First-principles data

Calculations on an interfacial N-vacancy–H complex in the coherently strained Al0.25Ga0.75N/GaN(0001) heterostructure (1.6 Å into the Al0.25Ga0.75N from interface 2, the N face, (000-1), of GaN against Al0.25Ga0.75N) with HSE06 (remark: one site in one model; not checked against measurements) yield a binding energy (positive if bound) relative to interstitial H 5.0 Å into the Al0.25Ga0.75N (Fermi level at the CBM of GaN) of 1.82 eV.